Computed values

| Crystal | Space group | System | Functional | Remark | Result |
|---|---|---|---|---|---|
| Sr2SnPbO6 | C2/m | - | MACE-MPA-0 (machine-learned potential) | - | volume 15 Å3/atom |
| Nb$_{2}$S$_{2}$SeTe | - | sheet | HSEsol | doubtful: this k-mesh is coarse for a metal | work function φ 6.0 eV |
| InSeCl$_{7}$ | P1, triclinic | at 3 GPa | PBEsol+D3(BJ) | - | theoretical min. direct gap 2.965 eV |
| BiLi$_{2}$TlCl$_{6}$ | R$\bar{3}$, rhombohedral | - | SevenNet-0 (machine-learned potential) | - | volume 30 Å3/atom |
| Ba3RhC3N3 | P63/m | - | DFT-PBEsol | - | volume 21 Å3/atom |
| Mn$_{2}$NiCo | P$\bar{6}$m2, hexagonal | - | DFT-HSE06 | doubtful: the run may have ended in a false, metastable or unconverged electronic or spin state | lowest optical phonon frequency at Γ (imaginary shown as negative) 66.32 cm-1 |
| tetragonal lead(II) oxide | - | +2.25% shear strain between [100] and [001] | optB86b-vdW | - | conduction-band effective mass 0.31 m₀ |
| C$_{14}$H$_{4}$S$_{12}$ | P$\bar{1}$, triclinic | at 2 GPa | HSE06+D3 | - | first-shell H bond distance (max.) 1.083 angstrom; relative volume change -13.20 % |